Computed values

r2SCAN meta-GGA gives Cs2SCl4IBr [I4mm] a ΔHf of -1.14 eV per atom.
MS2 gives TaTi2B6 [P6/mmm] a ΔHf of -0.94 eV per atom.
BEEF-vdW gives SrCu2GeP [I4mm] (remark: doubtful: it includes the strain energy of another functional's geometry) a ΔHf of -0.45 eV per atom.
PET-MAD-S 1.6 (machine-learned potential) predicts that Al2InLi3Se6 [I-4] has a ΔHf of -1.20 eV per atom.
r2SCAN+D3(BJ) gives KFrCl2 [R-3m] a ΔHf of -2.25 eV per atom.
HSE06 hybrid DFT predicts that AgZnLa2Ge2 [P-6m2] (remark: doubtful: it includes the strain energy of another functional's geometry) has a ΔHf of -0.71 eV per atom.
DFT-LDA predicts that AgPdLuMg [F-43m] has a ΔHf of -0.55 eV per atom.
rVV10 gives InHf2N [R-3m] a ΔHf of -0.97 eV per atom.
vdW-DF2 gives Mo2TiS5Se [P3m1] a ΔHf of -0.99 eV per atom.
DFT (PBEsol) predicts that KTaP2 [I-42d] has a ΔHf of -0.21 eV per atom.
DFT-LDA predicts that ordered CaMgSn0.25Ge0.75 [I4mm] has a ΔHf of -0.56 eV per atom.
PET-OMat-S (machine-learned potential) gives Mo7Ir [I4/mmm] a ΔHf of 0.05 eV per atom.
r2SCAN meta-GGA gives Au6Sn2BiSb3 [Amm2] a ΔHf of -0.03 eV per atom.
PET-OMat-S (machine-learned potential) gives AlCuCa [P-62m] a ΔHf of -0.25 eV per atom.
optB88-vdW gives Ag2MgGeO4 [I-4] (remark: doubtful: it includes the strain energy of another functional's geometry) a ΔHf of -1.51 eV per atom.
MS-PBEl predicts that RbNaAg2Se2 [P-3m1] has a ΔHf of -0.64 eV per atom.
MACE-MPA-0 (machine-learned potential) predicts that Co2TaP2 [P-3m1] has a ΔHf of -0.63 eV per atom.
DFT (PBEsol) predicts that Pd2Ta3 [I4/mmm] has a ΔHf of -0.31 eV per atom.
rVV10 gives SnPdTi6 [Pm-3] a ΔHf of -0.27 eV per atom.
r2SCAN+D3(BJ) gives ordered LiGa0.5Al0.5O2 [I-4] (remark: doubtful: it includes the strain energy of another functional's geometry) a ΔHf of -2.55 eV per atom.
PET-OMAD-S (machine-learned potential) predicts that InAgZr2 [Pmmm] has a ΔHf of -0.22 eV per atom.
HSE06 hybrid DFT predicts that TaTiGe [Pmmn] (remark: doubtful: it includes the strain energy of another functional's geometry) has a ΔHf of -0.51 eV per atom.
r2SCAN meta-GGA gives YCu2Ga2 [I4/mmm] a ΔHf of -0.46 eV per atom.
OFR2 gives Ge2As2S2Te3 [R3m] (remark: doubtful: it includes the strain energy of another functional's geometry) a ΔHf of -0.03 eV per atom.